Computed values

- SnSe, nanosheet: HSE06 hybrid DFT conduction band minimum below the vacuum level 3.24 eV
- ordered W0.5Mo0.5Se2, nanosheet, +2.4% uniaxial strain along a shortest lattice vector: DFT (PBEsol) conduction band minimum below the vacuum level 3.81 eV
- GaIn5Se6, nanosheet, +3% biaxial strain in its plane: HSE06 hybrid DFT conduction band minimum below the vacuum level 4.29 eV
- WSeTe, nanosheet, +2.25% uniaxial strain along a shortest lattice vector, other dimensions held: HSE06@PBE (remark: doubtful) conduction band minimum below the vacuum level 3.60 eV
- InSbSe2Te, nanosheet, on the lattice of BiSbSe2Te: DFT (PBEsol) (remark: doubtful) conduction band minimum below the vacuum level 5.03 eV
- BiSbSe3, nanosheet: DFT (PBEsol) conduction band minimum below the vacuum level 5.00 eV
- SnSSe, nanosheet: HSE03 (remark: doubtful) conduction band minimum below the vacuum level 5.24 eV
- InSe, sheet, +4% uniaxial strain along a shortest lattice vector: DFT (PBE) conduction band minimum below the vacuum level 4.05 eV
- InI, nanosheet, -0.8% biaxial strain in its plane: DFT (PBEsol) conduction band minimum below the vacuum level 2.77 eV
- In2TeSe, sheet: PBE0@PBE (remark: doubtful) conduction band minimum below the vacuum level 3.72 eV
- ordered MoSe0.5S1.5, nanosheet, -0.8% biaxial strain in its plane: DFT-LDA (remark: doubtful) conduction band minimum below the vacuum level 3.97 eV
- Bi2STe2, sheet: PBE+D3 (remark: doubtful) conduction band minimum below the vacuum level 5.02 eV
- MoW2S5Se, nanosheet: DFT-LDA (remark: doubtful) conduction band minimum below the vacuum level 4.12 eV
- ordered SnS0.5Se0.5, nanosheet, +3.2% uniaxial strain in its plane, at right angles to a shortest lattice vector, other dimensions held: DFT (PBEsol) conduction band minimum below the vacuum level 3.54 eV
- CdSnSSe, nanosheet, -1.6% biaxial strain in its plane: SCAN (remark: doubtful) conduction band minimum below the vacuum level 3.60 eV
- PdTe2, nanosheet, +1% biaxial strain in its plane: r2SCAN meta-GGA conduction band minimum below the vacuum level 3.92 eV
- SnHfS4, nanosheet: r2SCAN meta-GGA conduction band minimum below the vacuum level 6.27 eV
- GeBi2Te4, nanosheet, +1.6% uniaxial strain in its plane, at right angles to a shortest lattice vector: HSE06@PBE conduction band minimum below the vacuum level 4.18 eV
- PtHfS4, nanosheet: DFT (PBEsol) conduction band minimum below the vacuum level 5.18 eV
- In2TaNbP4Br4, sheet: DFT (PBE) (remark: doubtful) conduction band minimum below the vacuum level 5.43 eV
- BiSbSeTe2, sheet, +3% uniaxial strain in its plane, at right angles to a shortest lattice vector: DFT (PBEsol) conduction band minimum below the vacuum level 4.70 eV
- AlHO2, nanosheet: HSEsol conduction band minimum below the vacuum level 1.81 eV
- GeSe, nanosheet: HSE06@PBE conduction band minimum below the vacuum level 3.12 eV
- ScTeCl, nanosheet: HSE06 hybrid DFT conduction band minimum below the vacuum level 4.57 eV